First-principles data

crystal; symmetry; case; experiment; method; remark; result
ordered Mg0.2Zn0.8; C2/m, #12; neutral magnesium-site vacancy, 30-atom cell; -; HSE06; -; electronic DOS in a window of about ±0.4 eV centered on the Fermi energy 0.284 states/eV per atom
BaAu2GaAl; Cmme; Pd substituting for Au (5-fold site), 1 in 12; -; r²SCAN; -; electronic DOS in a window of about ±0.4 eV centered on the Fermi energy 0.536 states/eV per atom
Ga2Al2NP3; R3m; neutral P vacancy (next to 3 Al and 1 Ga), 32-atom cell, from the pure elements; -; r2SCAN+D3(BJ); -; formation energy 3.82 eV
MnAu7; I4/mmm; neutral Au vacancy (site 2 of 3), 32-atom cell; -; HSE06; -; "electronic DOS in a window of about ±0.4 eV centered on the Fermi energy 0.261 states/eV per atom; total magnetic moment per cell 0.075 Bohr magnetons; largest single-site spin moment (m_max) 4.628 Bohr magnetons"
IrSr4O6; R-3c, #167; -; -; mBJ; -; largest single-site spin moment (m_max) 0.705 Bohr magnetons
VTi4N4; I4/m, #87; (001) surface plane, 8.4 Å film; -; TM; -; electronic DOS in a window of about ±0.2 eV centered on the Fermi energy 0.490 states/eV per atom
ZnAu2Ni; P4mm, #99; -; -; r²SCAN; -; "unit-cell parameter a 2.885 Å; c lattice constant 7.041 Å; ρ 14.68 g/cm^3; mean nearest-neighbour distance 2.576 Å; shortest interatomic distance d_min 2.457 Å"
ZnCd5S2Se4; P31m, #157; -; -; r²SCAN; -; computed VBM–CBM gap 1.35 eV
Co2Pt3Ni; P-3m1; -; -; PBEsol; -; V/N 13.0 Å³/atom
PtSnGe; F-43m, #216; (110) surface plane, 11.0 Å film; -; PBEsol; -; WF 4.63 eV
In2Se5; P1, #1; sulfur incorporated on the selenium sublattice (site 4 of 5), 1 in 20; -; HSE06+D3(BJ); -; "computed max. energy gap near EF 1.933 eV; computed E_gap (HOMO-LUMO) 1.933 eV"
ScGdGe; I4/mmm, #139; -; -; MS0; doubtful: it includes the strain energy of another functional's geometry; formation energy -0.77 eV atom⁻¹
GaZn2Ag; R3m, #160; -; -; PET-MAD-S 1.6 (machine-learned potential); -; V/N 15.8 Å³/atom
ordered Hf0.5Ti0.5S0.5Se1.5; C2/m, #12; -; -; SOGGA; -; computed VBM–CBM gap 0.00 eV
Mo6BaTe8; R-3, #148; neutral tellurium-site vacancy (4-fold site), 30-atom cell; -; HSE06; doubtful: the average over energy may be far from the value at the Fermi level itself, and can even change the other way; electronic DOS in a window of about ±0.4 eV centered on the Fermi energy 0.271 states/eV per atom
Al3Ga4Sb7; R3, #146; zinc incorporated on the gallium sublattice (site 2 of 2), 1 in 8; -; r²SCAN; -; "unit-cell parameter a 11.47 Å; c lattice constant 10.70 Å; doped-site bond distance d_avg, averaged over the 4 nearest neighbours 2.626 Å; relative change in volume per atom -0.319 %"
UPO4Cl; Cmcm, #63; (001) surface plane, 3.5 Å film; -; PBEsol; -; ionisation energy 4.85 eV
A15 Mo3Ge; -; nickel incorporated on the germanium sublattice, 1 in 8; -; r²SCAN; -; electronic DOS in a window of about ±0.4 eV centered on the Fermi energy 0.489 states/eV per atom
IrVNbTi; -; (110) thin film, about 13 Å thick, with Pt for the outermost Ir; -; optB88-vdW; -; WF 4.68 eV
CoMn3; Pm-3m, #221; iridium incorporated on the cobalt sublattice, 1 in 8; -; HSE06; doubtful: it includes the strain energy of another functional's geometry; energy of substitution -0.87 eV
Ta2Si; I4/mcm, #140; molybdenum incorporated on the silicon sublattice, 1 in 8; -; PBEsol; -; energy of substitution 3.11 eV
AlZnPtRu; F-43m, #216; (110) surface plane, 4.2 Å film; -; PBEsol+DMFT; -; "largest paramagnetic-state d-shell local moment at long times 0.355 Bohr magnetons; maximum instantaneous local moment of a d shell 1.459 Bohr magnetons; quasiparticle mass renormalization 1.322"
GdKS2; R-3m, #166; -; a = 4.075, c = 21.89 Å (α-NaFeO2 type, X-ray diffraction); PBEsol; -; "unit-cell parameter a 4.040 Å; c lattice constant 21.74 Å"
W2S3Se; P21/m; -; -; rev-vdW-DF2; -; "computed max. energy gap near EF 0.902 eV; computed E_gap (HOMO-LUMO) 0.902 eV"